Crystal; Symmetry; System; Method; Remark; Calculated E_g^dir [eV]
orthorhombic Cr2Si6W; C222; -; LDA; doubtful: the gap is so narrow that the bands may be crossed or inverted; 0.394
monoclinic ordered Zr0.25Ti0.75O2; Cm; +0.8% (100) biaxial strain; HSEsol; -; 4.474